DFT results

| compound | system | functional | remark | armchair component of the metal polar displacement at path length s = 0.2 Å [angstrom] | armchair component of the metal polar displacement at path length s = 0.41 Å [angstrom] | armchair component of the metal polar displacement at path length s = 0.64 Å [angstrom] | armchair component of the metal polar displacement at path length s = 1.02 Å [angstrom] | armchair component of the metal polar displacement at path length s = 1.35 Å [angstrom] |
|---|---|---|---|---|---|---|---|---|
| monolayer GeS (SnS type) | at -2% strain along the armchair axis with the other axis held, uniform polarization reversal at fixed lattice, s is the path length over all atoms | r2SCAN+rVV10 | not checked against measurements | 0.55 | 0.40 | 0.23 | 0.02 | 0.00 |